First-principles data

the dissociation of adsorbed CH<sub>3</sub>NC(CH<sub>3</sub>)O into adsorbed CH<sub>3</sub>C(O)NCH<sub>2</sub> and H on Rh(111) was studied in harmonic transition-state theory on rev-vdW-DF2 (remark: this method missed its lab check on barriers), where its base-10 logarithm of the forward reaction rate constant in s⁻¹ at 200 °C equals 7.0, its base-10 logarithm of the forward reaction rate constant in s⁻¹ at 300 °C equals 7.9, its base-10 logarithm of the forward reaction rate constant in s⁻¹ at 400 °C equals 8.6 and its log₁₀(k_−1/s⁻¹), reverse step, per site with θ = 1 for each reacting adsorbate, T = 300 °C equals 6.1.

The reaction [C4H10O3P]* + Ru(PhEt)(Et-chd) → [C4H10O3P]Ru(PhEt)* + Et-chd (Ru(PhEt)(Et-chd) = (1-ethyl-1,4-cyclohexadiene)(ethylbenzene)ruthenium) at a full inhibitor layer of butylphosphonic acid (bound by BuPO3H2 → PC4H10O3* + ½ H2; 5.6 per nm²), less one molecule per cell, on bare TiN(100) surface (1.78 nm² supercell, gas pressure 10 Pa) was studied in transition-state theory on r2SCAN+rVV10 (remark: not checked against measurements; from a constrained structure, not a true saddle; its electronic state is in doubt; with estimated vibrations), where its Arrhenius activation energy of the reaction from the adsorbed state at 250 °C equals 5.80 eV, its log10(A / s⁻¹) for the reaction from the adsorbed state at 250 °C equals 13.9 and its log10 of the rate constant from the adsorbed state in s⁻¹ at 250 °C equals -41.9.

O interstitial near the amorphous HfO<sub>2</sub>/amorphous InGaZn<sub>4</sub>O<sub>7</sub> interface (2.8 Å into the amorphous InGaZn4O7 from interface 1, bonded to 1 In + 1 O + 1 Zn at charge +1, bonded to 1 Ga + 3 Zn at charge -2) was studied in HISS (remark: one site in one model; the same calculation in HSE06 missed its lab check), where its (+1/0) charge transition level above the VBM of amorphous InGaZn<sub>4</sub>O<sub>7</sub> equals 1.29 eV.

The etch step (*Si)SiBr3 → *SiBr + SiBr2(g) (SiBr2 leaving) on Si(111) whose top-layer Si atoms each carry one H (A = 1.15 nm² per surface cell) was studied in transition-state theory on HSE06-D3(BJ)//r2SCAN+rVV10 (remark: r2SCAN+rVV10 missed its lab check on barriers), where its log10 k for crossing the barrier at 25 °C (k in s⁻¹) equals -16.0, its log10 k for crossing the barrier at 250 °C (k in s⁻¹) equals -3.5 and its log10 k for crossing the barrier at 600 °C (k in s⁻¹) equals 3.1.

Within r2SCAN meta-GGA, an O atom (neighbours Zn at 1.94 Å (which has 4 O), Zn at 1.97 Å (4 O), Zn at 1.99 Å (4 O), In at 2.25 Å (6 O)) in amorphous oxide with a metal composition of In:Ga:Zn = 1:1:2 (pristine structure from quench run 3) (remark: not checked against measurements; a learned potential made the glass) is found to have an initial-state contribution to the O 1s binding energy shift from the average over O atoms in the defect-free film of 0.08 eV.

the reaction W((CH3)3CN)(N(CH3)2)* → W((CH3)3CN)* + N(CH3)2* on Si-terminated tetragonal WSi2(112) was studied in r2SCAN+rVV10//rev-vdW-DF2 (remark: this method puts whole depositions too far uphill), where its reaction energy for separately adsorbed reactants and products equals 0.01 eV.

Within HSE06 hybrid DFT, o-Hf<sub>0.5</sub>Zr<sub>0.5</sub>O<sub>2</sub> (Pca2₁, polar) (fully relaxed, single Hf<sub>16</sub>Zr<sub>16</sub>O<sub>64</sub> SQS) (remark: not checked against measurements) is found to have a B<sub>H</sub> of 216 GPa and a shear modulus G (VRH) of 115 GPa.

Within a collision-limit estimate on r2SCAN-D4//PBE0-D3(BJ), the gas-phase reaction In(allyl) → In + allyl (remark: not checked against measurements; spin-orbit coupling is treated only roughly) is found to have a log10(k∞,max/s⁻¹) at 200 °C of -3.4, a log10(k∞,max/s⁻¹) at 300 °C of -0.1 and a log10(k∞,max/s⁻¹) at 400 °C of 2.3.

An F atom (in C2F3O; bonded to C; one of 3 alike) of reacted CF3COOH (split into OH (on Co and Si) and C2F3O (on Co and Si)) on CoSi<sub>2</sub>(111) without adsorbates, its outer trilayer consisting of one Co plane between two Si planes (θ = 0.91 nm⁻²) was studied in r2SCAN on r2SCAN+rVV10 geometries (remark: other products may be lower), where its Q<sub>Bader</sub> of F (ground state) equals -0.66 e, its Q<sub>Bader</sub> of F (final state, incl. core-hole charge) equals 0.04 e, its number of electrons gained by the adsorbate on core-hole formation from Bader analysis, which overestimates the charge transfer equals 0.58 and its spread of the F 1s initial-state shifts across like atoms (highest minus lowest) equals 0.15 eV.

Within r2SCAN-D4//ωB97X-D3(BJ), gas-phase negative ion formation via e⁻ + TaHF → TaF⁻ + H (remark: not checked against measurements; a ground state's spin is unsure) is found to have a minimum energy thermochemically required for the reaction at 0 K of 2.32 eV.

a free-standing (-101) slab of monoclinic (P21/c) ZrO<sub>2</sub> with 8 cation layers (adsorbate density 1 HF/35 Å² on each face) was studied in r2SCAN+rVV10 (remark: not checked against measurements), where its average Bader charge on the cations of cation plane 1, counting inwards from the surface (mean of the two sides) equals 2.67 e, its average Bader charge on the cations of cation plane 2, counting inwards from the surface (mean of the two sides) equals 2.68 e, its average Bader charge on the cations of cation plane 3, counting inwards from the surface (mean of the two sides) equals 2.67 e and its average Bader charge on the cations of cation plane 4, counting inwards from the surface (mean of the two sides) equals 2.67 e.

(Al, Ta)-codoped t-Hf<sub>0.5</sub>Zr<sub>0.5</sub>O<sub>2</sub> (P42/nmc) with dopants on 6.25% and 6.25% of cation sites, respectively (-2% biaxial strain relative to the polar phase's (001) plane, lowest-energy orientation for this phase, one Hf<sub>14</sub>Zr<sub>14</sub>Al<sub>2</sub>Ta<sub>2</sub>O<sub>64</sub> SQS cell) was studied in r2SCAN meta-GGA (remark: the same calculation in r2SCAN+rVV10 missed its lab check; the tetragonal cell is distorted, and is tetragonal only on average), where its mean static relative permittivity at constant strain equals 26.2, its static dielectric constant ε<sub>33</sub> along the film normal (fixed strain, 4-fold axis along the normal) equals 17.2, its smallest principal component of the clamped static dielectric tensor equals 17.2, its intermediate principal low-frequency dielectric constant at constant strain, ionic plus electronic equals 26.3 and its largest principal static dielectric constant at fixed strain equals 35.1.

A surface Co atom (bonded to 9 Co, and to Cl of the adsorbate; level with the adsorbate-free surface's top heavy atom; one of 6 alike) beside reacted MoOCl4 (split into Cl2MoO (on Co) and 2 × Cl (on Co)) on pristine cobalt (0001) substrate (θ = 1.19 nm⁻²) was studied in r2SCAN ΔSCF on r2SCAN+rVV10 geometries (remark: its lab check passed, but had no case like this; its calibration, in a metal, may not carry over; other products may be lower; about the mean of a spin-split line), where its binding energy E<sub>b</sub> of the cobalt 2p3/2 level with respect to the Fermi energy after calibration to one experimental line equals 778.28 eV.

Within RPBE ΔSCF on r2SCAN+rVV10 geometries, a C atom (in C6H7; bonded to H and 2 C, and to Ti of the surface; one of 4 alike) of reacted Pt(MeCp)Me3 (split into C3H9Pt (on Si and Ti) and C6H7 (on Ti)) on pristine C54 TiSi<sub>2</sub>(001) (θ = 0.64 nm⁻²) (remark: not checked against measurements; the thin slab distorts; the surface is metastable, as it has a lower form; other products may be lower) is found to have a core-level C 1s binding-energy shift (relative to C bonded to H, 2 C and Pt in gaseous Pt(MeCp)Me3, 1.41, 1.43 and 2.33 Å from its heavy neighbours, after adding the adsorbate-free surface's work function) of -2.14 eV.

the gas-phase dissociative electron attachment e⁻ + SnMe2F → SnMeF + CH3⁻ was studied in ωB97M-V//ωB97X-D3(BJ) (remark: not checked against measurements), where its minimum energy thermochemically required for the reaction at 0 K equals 1.26 eV.

a short-circuited W(110)/Hf<sub>0.5</sub>Zr<sub>0.5</sub>O<sub>2</sub>(001)/W(110) capacitor with a polar Pca2_1 film (single-domain ordered alloy film of 8 cation planes, atomically sharp contacts to bcc tungsten strained to match it, P with respect to cubic fluorite, 1/2 additional nitrogen per outermost cation at the upper contact, polarized toward the lower contact) was studied in TASK on r2SCAN+rVV10 geometries (remark: not checked against measurements), where its top-contact Schottky barrier for electrons minus that of the stoichiometric contact equals 0.21 eV.

An oxygen–titanium divacancy in rutile titanium dioxide (charge -1, spin 1/2, about C1 symmetry, nucleus: O with 3 Ti at 1.95 to 1.98 Å, 2.45 Å from the atom with the most spin) was studied in HSE06 hybrid DFT (remark: this charge is never the stable one), where its ¹⁷O HFC principal value A<sub>ii</sub> (lowest in magnitude) equals -5.33 MHz, its ¹⁷O principal hyperfine coupling constant (middle by magnitude) equals -5.56 MHz, its ¹⁷O HFC principal value A<sub>ii</sub> (greatest in magnitude) equals -58.5 MHz and its core-polarisation term of the isotropic ¹⁷O HFCC equals 15.1 MHz.

Within r2SCAN ΔSCF on r2SCAN+rVV10 geometries, a C atom (bonded to 2 H and 2 C) of intact adsorbed (3-dimethylaminopropyl)dimethylindium on clean amorphous InGaZnO<sub>4</sub> surface (θ = 0.86 nm⁻²) (remark: not checked against measurements; one small patch, and a learned potential made the glass; partly dissociated, with a bond stretched by over 18%; at best metastable, as a reacted form is lower) is found to have a core-level C 1s binding-energy shift (relative to C bonded to 2 H and 2 C in gaseous InMe2(dmp)) of 0.44 eV, an initial-state part of the C 1s shift (relative to C bonded to 2 H and 2 C in gaseous InMe2(dmp)) of 1.47 eV and a final-state (screening) part of the C 1s shift (relative to C bonded to 2 H and 2 C in gaseous InMe2(dmp)) of -1.03 eV.

Within r2SCAN+rVV10, polar orthorhombic (Pca21) ZrO<sub>2</sub> with Ti on 6.25% of the cation sites (ε = +2% (biaxial), (001) film, Zr<sub>30</sub>Ti<sub>2</sub>O<sub>64</sub> SQS supercell, uniform P reversal, oxygen moving across the cation planes via a Pbcm structure) (remark: not checked against measurements) is found to have an energy barrier to polarisation reversal, ΔE<sub>b</sub> of 140.1 meV per formula unit, an E<sub>reversed</sub> − E<sub>initial</sub> (dopants fixed in place) of 0.2 meV per formula unit and a half the switched polarization along c of 74.8 μC/cm².

Bernal-stacked bilayer BN in the parallel Ab Bc configuration (compressive normal stress of 0.5 GPa across the layers, letters run bottom to top, capital letters denote anions) was studied in HSE06-D3(BJ) on r2SCAN+rVV10 geometries (remark: not checked against measurements), where its ΔV (top vacuum − bottom vacuum) equals 123.3 mV.

The reaction MoO2Cl2 → MoO2Cl* + Cl* at a full inhibitor layer of (dimethylamino)trimethylsilane (bound by SiMe3(NMe2) → SiC5H14N* + ½ H2; 1.8 per nm²), less one molecule per cell, on clean (111) surface of platinum (slab cell with a surface area of 1.67 nm²) was studied in rev-vdW-DF2//r2SCAN+rVV10 (remark: not checked against measurements), where its reaction energy to the adsorbed products, relative to the separated reactants equals -1.74 eV.

An O atom (bonded to 4 Zn; 3.37 Å from the defect) at an O vacancy (charge +2; the missing O was bonded to 4 Zn; nearest metals Zn at 1.9 Å, Zn at 2.0 Å, Zn at 2.1 Å, Zn at 2.5 Å and Zn at 2.9 Å) in amorphous In-Zn oxide (In:Zn = 1:5) was studied in r2SCAN meta-GGA (remark: not checked against measurements; a learned potential made the glass; without the cell's charged background, about 0.2 eV higher per unit of positive charge; with the core hole its sign may differ), where its initial-state contribution to the O 1s binding energy shift from the average over O atoms in the defect-free film equals -0.15 eV and its initial-state O 1s core-level binding energy shift relative to the same atom in the defect-free structure equals -0.25 eV.

Within r2SCAN+rVV10//rev-vdW-DF2, SiF<sub>2</sub>I on Si-terminated RhSi(011) (MnP prototype, axes b < a < c) (remark: the same calculation in rev-vdW-DF2 missed its lab check; some starts fell apart, so it may be short-lived) is found to have an E<sub>f</sub> (vs. HF(g), SiH<sub>4</sub>(g), HI(g), H<sub>2</sub>(g)) of -4.86 eV.

Within HSE06 hybrid DFT, a Ga vacancy with added 3 H near the interface of amorphous SiO2 on amorphous InGaZnO4 (model 2) (a-InGaZnO<sub>4</sub> side of interface 1, d = 2.4 Å) (remark: one site in one model) is found to have a net spin moment, q = +3 of 1 μB and a highest Hirshfeld atomic spin density, on O, q = +3 of 0.48 μB.

the dissociation of adsorbed HfNCl<sub>3</sub> into adsorbed HfNCl<sub>2</sub> and Cl on the Hf/N-terminated HfN(100) surface was studied in RPBE//rev-vdW-DF2 (remark: this method puts whole depositions too far uphill; the program warned about an electronic state), where its reaction energy for separately adsorbed reactants and products equals 0.18 eV.

Within ωB97M-V/SMD//B3LYP-D4, the OH⁻-induced splitting of the Si–N bond of the water-solvated silicon nitride cluster Si(OH)<sub>3</sub>-N(SiH<sub>3</sub>)<sub>2</sub> (1 M etchant, 3 more waters treated explicitly, associative channel) (remark: this method missed its lab check; the change with temperature is unreliable; ωB97M-V's Si-N barriers are far below those from measured etch rates) is found to have a ΔG‡ at 80 °C (maximum rise in G from the reactants or any prior minimum) of 69.3 kJ/mol and a log10 of the per-bond transition state theory rate in s⁻¹ at 80 °C in 1 M etchant of 2.6.

The reaction imidazole → N2C3H3* + H* (by N-H scission, opening one of the surface's Si-N bonds) on a-Si<sub>3</sub>N<sub>4</sub> surface bearing 4.3 NH<sub>2</sub> groups and 4.3 NH groups per nm² (slab cell with a surface area of 1.16 nm²) was studied in optB88-vdW//r2SCAN+rVV10 (remark: not checked against measurements; its edge-sharing tetrahedra may be unusually reactive; one patch of a glass that a learned potential made; the slab has a lower form), where its ΔE<sub>r</sub> for forming the adsorbed products from the non-interacting reactants, with the surface annealed equals -0.78 eV.

The band of the antisymmetric C-H stretch of CH3 bonded to N (the lower in wavenumber of 2 such; 3 modes per cell) at the reacting site after the step O-Hf(C5H5)(NMe2)2* → O-HfH(C5H5)(NMe2)* + MeN=CH2 (earlier: HfCp(NMe2)3 binds at O-H and loses NMe2 as HNMe2) on OH-terminated α-cristobalite SiO<sub>2</sub>(101) with 4.9 single Si-OH groups per nm² (A<sub>cell</sub> = 1.6 nm²) was studied in DFT (PBEsol) (remark: not checked against measurements; the product may have lower forms), where its out-of-plane IR intensity per cell equals 2.8 km/mol.

V_O defect in amorphous In-Ga-Zn oxide, In/Ga/Zn = 3/1/1 (168-atom supercell, sample 5) was studied in HISS + transition-state theory with r2SCAN prefactors (remark: a learned potential made the glass; not checked against measurements; corrected for the glass's own relaxation), where its log10 D (cm²/s) at 100 °C, E<sub>F</sub> at the CBM, with trapping in charge state 0 equals -20.0, its log10 D (cm²/s) at 200 °C, E<sub>F</sub> at the CBM, with trapping in charge state 0 equals -15.8, its log10 D (cm²/s) at 300 °C, E<sub>F</sub> at the CBM, with trapping in charge state 0 equals -13.1 and its log10 D (cm²/s) at 400 °C, E<sub>F</sub> at the CBM, with trapping in charge state 0 equals -11.2.

a stack of α-In2Se3 (fourfold side down), α-In2Se3 (fourfold side up) and α-In2Se3 (fourfold side down) (bottom to top) in AbBcA BcAaB AbBcA stacking (sites lettered from the bottom, anions in capitals) was studied in DFT-LDA (remark: not checked against measurements), where its a (fixed at the monolayer value) equals 3.982 Å, its ΔV (top vacuum − bottom vacuum) equals -1268.7 mV and its out-of-plane polarization P_2D (positive upward) equals -11.233 pC/m.

Within HSE06 hybrid DFT, a Nb-for-Mg substitution in rock-salt magnesium oxide (lowest-energy configuration for each charge state) (remark: the supercell may bias an open shell's anisotropy; not checked against measurements) is found to have a formation enthalpy change ΔH<sub>f</sub> of the defect (q = +2, E<sub>F</sub> = E<sub>VBM</sub>) at -1.5% hydrostatic volumetric strain of 128 meV, a formation enthalpy change ΔH<sub>f</sub> of the defect (q = +2, E<sub>F</sub> = E<sub>VBM</sub>) at +1.5% hydrostatic volumetric strain of -122 meV, a formation energy relative to the unstrained crystal at -2% biaxial strain in the (001) plane, most stable orientation, defect charge +2, Fermi energy at the valence band edge of 323 meV, a formation energy relative to the unstrained crystal at +2% biaxial strain in the (001) plane, most stable orientation, defect charge +2, Fermi energy at the valence band edge of -202 meV, a formation enthalpy change of the defect in charge state +2 with uniaxial loading along [110] to -1% strain, preferred orientation, Fermi energy at the valence-band edge of 115 meV and a formation enthalpy change of the defect in charge state +2 with uniaxial loading along [110] to +1% strain, preferred orientation, Fermi energy at the valence-band edge of 27 meV.

Within PBE0-D3(BJ)//ωB97X-D3(BJ), the dissociation of MoO(OH) into Mo(OH) and O in the gas phase (remark: not checked against measurements) is found to have a bond dissociation energy (BDE) at 0 K of 6.39 eV.